First-principles data

According to PET-MAD-S 1.6 (machine-learned potential), Nb1 Ru1 Ta1 W1 in F-43m, cubic has a lowest optical phonon at the zone centre (negative if imaginary) of 153.2 cm⁻¹.